Dissolved Fe in ZrC (space group Fm-3m) (rich limits set by the pure elements or spontaneous vacancies, ignoring other compounds) was studied in PBEsol on r2SCAN geometries (remark: the same calculation in r2SCAN missed its lab check), where its activation energy for C-vacancy-mediated diffusion at equilibrium under Zr-rich conditions, referenced to the most stable site equals 1.89 eV and its equilibrium E_a for C-vacancy-assisted diffusion from the ground-state site, C-rich equals 4.79 eV.